Within HSE06, a regular aluminum–oxygen bond near the interface of Al2O3 on In0.5Ga0.5As(110) (1.8 Å into the amorphous Al2O3 from interface 1, the upper (110) face of In0.5Ga0.5As against Al2O3, total charge 0, reaction: Al-O + H2 → Al-H + H-O) (remark: one path at one site in one model; may include a change elsewhere in the stack; not checked against measurements) is found to have an activation barrier in the forward direction of 0.71 eV, a reverse barrier of 0.12 eV and a reaction energy (negative = exothermic) of 0.59 eV.
Within r²SCAN+rVV10, a Si dangling bond (backed by two Si and one Ge, a model of the Pb1 centre) near the interface of SiO2 on Si0.5Ge0.5(001) strained to Si (1.0 Å into the Si0.5Ge0.5 from interface 1, total charge 0, reaction: Si• + HCl → Si-Cl + H) (remark: one path at one site in one model; a route with other bond changes is lower; not checked against measurements) is found to have an activation barrier in the forward direction of 1.59 eV and a reverse barrier of 0.28 eV.